slab model of the orthorhombic Pca21 HfO2 (100) surface (free-standing, 6 cation layers), bare slab, polar direction along c | r2SCAN+rVV10 (remark: not checked against measurements) | surface energy per unit area (mean of both faces) 1.99 J/m² | relative energy with the bulk monoclinic (P21/c) phase set to zero 566.9 meV per cation | parent-crystal ΔE vs. bulk monoclinic (P21/c) 44.8 meV per cation | magnitude of the vacuum-level step across the film 0.00 eV
gaseous AlMe(OMe)2, name: dimethoxo(methyl)aluminium | ωB97M-V//ωB97X-D3(BJ) (remark: the ion is at best metastable) | proportion of Al 3p character in the extra electron's orbital in the optimised anion structure 39 % | proportion of Al 3s character in the extra electron's orbital in the optimised anion structure 23 % | proportion of O 2p character in the extra electron's orbital in the optimised anion structure 8 % | proportion of C 2p character in the extra electron's orbital in the optimised anion structure 6 % | proportion of H 1s character in the extra electron's orbital in the optimised anion structure 4 % | residual weight of the relaxed anion's extra-electron orbital after projecting out the occupied free-atom shells 17 %
dehydrated amorphous SiO2 with strained, exposed Si sites and 1.4 free OH/nm² | r2SCAN on r2SCAN+rVV10 geometries (remark: one small patch, and a learned potential made the glass; the surface is metastable, as it has a lower form) | local electronic dielectric constant εel (middle of a thin slab, out of plane) 2.3
B1 magnesia, Pd-on-Mg substitution | r2SCAN with HSE06 band edges | 0–0 transition energy for electron capture starting from charge state +1 4.11 eV | lattice relaxation energy for electron capture by the +1 charge state 1.47 eV | mean phonon energy of the q → q − 1 electron-capture transition with q = +1 77 meV | lower bound on the electron–phonon coupling strength (Huang–Rhys S) for electron capture at defect charge +1 19.1 | classical barrier height Eb for radiationless electron capture at defect charge +1 1.18 eV | PL band width W(300 K) for electron capture by the +1 state 0.83 eV
indium gallium zinc oxide (ZnInGaO4) in R3m, Na-on-Ga substitution | DD-RSH-CAM | shortest Na–O bond length, q = 0 2.07 Å | magnitude of the Na displacement from its lattice site for defect charge 0 0.42 Å | shortest Na–O bond length, q = -1 2.10 Å | magnitude of the Na displacement from its lattice site for defect charge -1 0.08 Å | shortest Na–O bond length, q = -2 2.15 Å | magnitude of the Na displacement from its lattice site for defect charge -2 0.04 Å
pair of neutral Be and Al atoms in vacuum, lowest electronic state found, relative to the separated-atom limit | scalar-relativistic MP2 (remark: not checked against measurements) | interaction energy ΔE_int at 0.25 Å 858.0 eV | interaction energy ΔE_int at 0.3 Å 614.3 eV | interaction energy ΔE_int at 0.35 Å 447.8 eV | interaction energy ΔE_int at 0.4 Å 329.3 eV | interaction energy ΔE_int at 0.45 Å 244.4 eV | interaction energy ΔE_int at 0.5 Å 183.4 eV
zinc telluride (ZnTe) in F-43m, P_Te at the (111) intrinsic stacking fault, charge state -1 | PBEsol on r2SCAN geometries (remark: not checked against measurements) | dopant segregation energy at the site closest to the fault plane, taken from the side of the polar fault with the lower dopant energy, negative values meaning segregation is favored 0.048 eV | dopant segregation energy at the most favorable site near the fault, taken from the side of the polar fault with the lower dopant energy, negative values meaning segregation is favored 0.029 eV
atomic F adsorbed on bare θ-TaN(0001), ending in Ta, coverage of 1.12 nm⁻² | RPA@PBEsol//r2SCAN+rVV10 (remark: not checked against measurements; the surface is metastable, as it has a lower form) | adsorption energy (negative if bound) -5.38 eV
gas-phase ion-pair formation e⁻ + BBr3(thf) → BBr3⁻ + THF⁺ + e⁻, thf: tetrahydrofuran | r2SCAN-D4//ωB97X-D3(BJ) (remark: not checked against measurements) | reaction threshold energy from thermochemistry at 0 K 8.64 eV
A15 Mo3Ga, at the r2SCAN equilibrium geometry | LAK + Boltzmann transport with a constant mean free path (remark: the same calculation in r2SCAN missed its lab check) | weak-field ordinary Hall coefficient at 295 K -2.24 ×10⁻¹⁰ m³/C
W(110) (clean surface), reaction [C6H17NSi2]H* + Hf(NMe2)4 → [C6H17NSi2]Hf(NMe2)3* + HNMe2 (Hf(NMe2)4 = tetrakis(dimethylamido)hafnium) at a full inhibitor layer of hexamethyldisilazane (bound by SiMe3(NHSiMe3) → Si2C6H18N* + ½ H2; 2.0 per nm²), 1.48 nm² surface unit cell | r2SCAN+rVV10 | transition-state Bader charge of the reacting H atom 0.46 e | transition-state Bader charge of the reacting Hf atom 2.46 e
third intermediate in the aqueous cleavage of the Si-Si bond of SiF-Si under the dimer of a nine-atom cage cut from Si(100) and capped with H (a cluster model of silicon) by F⁻, 3 further explicit waters, etchant at 1 mol/L, associative path; at this point: with the bond broken and a new group on the center | ωB97M-V/SMD//B3LYP-D4 | IAO-derived charge of the silicon center 1.19 e | IAO charge on the leaving Si -0.33 e | Wiberg bond order (WBO) of the new silicon–oxygen bond 0.33
gaseous In(allyl)3, name: tris(allyl)indium | ωB97M-V//ωB97X-D3(BJ) | proportion of In 5p character in the extra electron's orbital in the optimised anion structure 51 % | proportion of C 2p character in the extra electron's orbital in the optimised anion structure 24 % | proportion of In 5s character in the extra electron's orbital in the optimised anion structure 17 % | root-mean-square radius of the excess electron's orbital at the optimized anion geometry 2.5 Å
dissociative ionization of gaseous CFI into CI + F⁺ + 2 e⁻ by electron impact | ωB97M-V//ωB97X-D3(BJ) | reaction threshold energy from thermochemistry at 0 K 22.47 eV
O vacancy decorated with 2 H atoms close to the a-Al2O3/bixbyite-In2O3(001) interface, 5.2 Å deep in a-Al2O3, measured from interface 1 | HISS (remark: one site in one model; a nearby site is lower; a lower state of another sort isn't counted; a lower structure may be missing; not checked against measurements) | Eb relative to 2 free H atoms (positive if bound), at fixed charge q = +2 6.36 eV
cyclo[C(C(CH2)2)CH(O)CHC(C)CHCH](ads) + O(ads) → cyclo[C(C(CH)(CH2))CH(O)CHC(C)CHCH](ads) + OH(ads) on Ru(0001) | harmonic transition-state theory on optB88-vdW//rev-vdW-DF2 (remark: the same calculation in rev-vdW-DF2 missed its lab check on barriers) | log10 k_fwd (s⁻¹ per site, unit coverages) at 200 °C -7.0 | log10 k_fwd (s⁻¹ per site, unit coverages) at 300 °C -3.4 | log10 k_fwd (s⁻¹ per site, unit coverages) at 400 °C -0.9 | log10(k_rev/s⁻¹) at 300 °C, per site at unit coverages 4.5
perovskite SrTiO3 with 1 Ga for Ti and 1 interstitial H in 4 formula units, lowest arrangement found, stress-free, space group Pm, pseudocubic axes a ≤ b ≤ c | PBEsol on r2SCAN+rVV10 geometries (remark: not checked against measurements) | mean Born effective charge Z*aa of H 0.62 e | ⟨Z*bb⟩ of H 0.34 e | site-averaged BEC of H along c 0.78 e
hydrolytic Si–N scission mediated by aqueous H3PO4 in a SiF3-NHSiH3 cluster representing silicon nitride, associative pathway, 3 additional explicit waters, etchant concentration 1 mol/L | PBE0-D3(BJ)/SMD//B3LYP-D4 (remark: this method missed its lab check) | relative Gibbs energy of the pre-reactive complex (25 °C, separated reactants as zero) 14.5 kJ mol⁻¹ | G(first intermediate, adduct) − G(separated reactants) at 25 °C 9.0 kJ mol⁻¹ | free energy at 25 °C of the second activated complex (2 hydrogen transfers) relative to the sum of the individual reactant free energies 27.1 kJ mol⁻¹ | relative Gibbs energy of the adduct INT2 (25 °C, separated reactants as zero) -16.7 kJ mol⁻¹ | G_rel of the 3rd TS (Si-O bond-forming step, T = 25 °C, zero at separated reactants) 6.5 kJ mol⁻¹ | Gibbs free energy of the third intermediate (adduct) relative to the separated reactants at 25 °C -21.6 kJ mol⁻¹
wz-AlN with a cation-site Sc concentration of 33.3%, (0001) film, εxx = εyy = +3%, single SQS cell (Al32Sc16N48) | PBEsol (remark: not checked against measurements) | a-axis lattice parameter 3.366 Å | cell length c 4.715 Å
electron-induced dipolar dissociation of gaseous WOI into O⁻ and WI⁺ | CCSD(T)//ωB97X-D3(BJ) (remark: not checked against measurements; some of this molecule's thresholds have a large triples correction) | reaction threshold energy from thermochemistry at 0 K 13.70 eV
gaseous CrOCl3⁻, triplet, anion of: trichlorooxochromium | ωB97M-V//ωB97X-D3(BJ) (remark: the singlet is spin-contaminated, so the true gap is probably about twice this) | electronic energy difference (singlet minus triplet) 0.51 eV
rupture of the silicon–oxygen bond of the low-k organosilicate model compound Si(CH3)(OH)2-OSi(OH)3 by H3PO4 in an aqueous medium, associative pathway, 3 additional explicit waters, etchant concentration 1 mol/L | ωB97M-V/SMD//B3LYP-D4 (remark: this method missed its lab check) | electronic part (gas phase) of the Gibbs activation barrier at 25 °C -45.6 kJ mol⁻¹ | continuum solvation contribution to the Gibbs energy of activation at 25 °C 59.3 kJ mol⁻¹ | ZPE contribution to ΔG‡ at 25 °C 8.4 kJ mol⁻¹ | thermal enthalpy term in the activation free energy at 25 °C -5.4 kJ mol⁻¹ | activation entropy term −TΔS‡ at 25 °C 68.4 kJ mol⁻¹
the reaction Ru(Cp)* → Ru(cyclo[CCHCHCHCH])* + H* on Al-terminated RuAl(100) | RPBE//rev-vdW-DF2 (remark: this method puts whole depositions too far uphill) | ΔE of reaction with adsorbates at infinite separation 1.12 eV
zinc-blende GaP in F-43m, P on Ga's site, charge +2, atom: P with 4 P at 2.24 Å, part of the defect | r2SCAN | P Bader charge q (ground state) 0.03 e | change in P Bader charge relative to the perfect crystal 0.83 e
Si(111), with one H on each top Si atom, etch step H2O2(g) → H2O (near the surface, with no covalent bond to it) + O (on its neighbour Si and the site's own Si), with the surface's Si-Si (the named bond) parted (the first reaction of H2O2 near the Si-Si back bond of (*Si)2SiF2; once the site has reacted with 1 HF), 1.15 nm² cell | HSE06-D3(BJ)//r2SCAN+rVV10 (remark: r2SCAN+rVV10 missed its lab check on barriers; another bond may react more easily) | reaction barrier with respect to the adsorbed reactant 0.67 eV | energy of the transition state relative to the isolated reactants 0.41 eV | reverse activation energy 5.56 eV | maximum energy climb along the reaction path, from any state to a later one 0.67 eV
Si (Fd-3m) doped with 1.85 at.% substitutional Ge (9.2×10²⁰ cm⁻³), regularly spaced neutral dopants, constrained to the pristine r2SCAN cell, no SO coupling | TASK on r2SCAN geometries (remark: the same calculation in HSE06 missed its lab check) | computed doping-induced band gap change between the host-like band edges -0.006 eV
LaNi2In in Pmma, geometry optimized at the r²SCAN level, axis convention b < a < c | r2SCAN + Boltzmann transport with a constant relaxation time (remark: this method missed its lab check on Hall coefficients for a constant mean free path) | normal Hall coefficient at 295 K (low field along a, negative for n-type conduction) 1.80 ×10⁻¹⁰ m³/C | 295 K ordinary Hall coeff. (low field, B along b, − for electrons, + for holes) -5.33 ×10⁻¹⁰ m³/C | low-field ordinary Hall coeff. (295 K, B ∥ c, n-type negative) -0.160 ×10⁻¹⁰ m³/C | ordinary Hall coefficient R0 in the weak-field limit at 295 K, averaged over directions (negative for electron-like carriers) -1.23 ×10⁻¹⁰ m³/C
fluorinated monoclinic ZrO2(-111), with 18.0 F per nm², reaction Zr* + THF(g) → Zr(THF)* at a top Zr atom (originally bonded to already come out onto the surface, 6.4 Å from its site, and has 6 F), in a rebuilt form of the surface, 1.33 nm² cell | RPBE//r2SCAN+rVV10 (remark: not checked against measurements; includes a rearrangement of the surface; the surface has many rebuilt forms, and lower ones may exist; the surface is metastable, as it has a lower form) | reaction energy of the ligand's uptake -0.04 eV
gaseous RuO2F, name: fluorodioxoruthenium | ωB97M-V//ωB97X-D3(BJ) | Ru 4d contribution to the orbital from which the electron is removed in vertical ionisation 63 % | O 2p contribution to the orbital from which the electron is removed in vertical ionisation 20 % | Ru 5s contribution to the orbital from which the electron is removed in vertical ionisation 11 % | F 2p contribution to the orbital from which the electron is removed in vertical ionisation 4 % | RMS radius of the orbital vacated by vertical ionization 1.3 Å
the (30-32) twin boundary in WC-type WC | RPBE (remark: not checked against measurements) | excess energy of the grain boundary per unit area 3.246 J/m²
the aqueous cleavage of the Ge-O bond of Ge(OH)3-OGeH3 (a cluster model of GeO2) by water, 3 further explicit waters, in pure water, associative path | LC-ωPBE-D3(BJ)/SMD//B3LYP-D4 (remark: this method missed its lab check; in ωB97M-V/SMD it lies below a neighboring minimum, so is no barrier from that side) | ΔG_TS1 relative to the sum of the isolated reactants (Ge–O bond making, T = 25 °C) 38.0 kJ mol⁻¹ | free energy at 25 °C of the second activated complex (2 hydrogen transfers) relative to the sum of the individual reactant free energies 65.0 kJ mol⁻¹ | Gibbs free energy change at 25 °C from the isolated reactants to the third transition state (transfer of hydrogen) 61.5 kJ mol⁻¹
amorphous Ga-Zn oxide (Ga:Zn = 5:1), O atom (of a hydroxyl; neighbours Ga at 1.96 Å (which has 5 O), Ga at 1.98 Å (5 O); H at 0.969 Å; 0.97 Å from the defect) at interstitial H (charge -1; as a hydroxyl; nearest metals Ga at 2.3 Å, Ga at 2.4 Å, Ga at 2.4 Å, Ga at 2.9 Å and Ga at 3.0 Å) | r2SCAN (remark: such values missed their lab check; a learned potential made the glass; metals trap two of the electrons, and in HSE06 such forms are almost never as stable as charge +1; the sign means little, as η is near 1) | nuclear quadrupole coupling constant C_Q of ¹⁷O 6.41 MHz | quadrupole asymmetry parameter η 0.94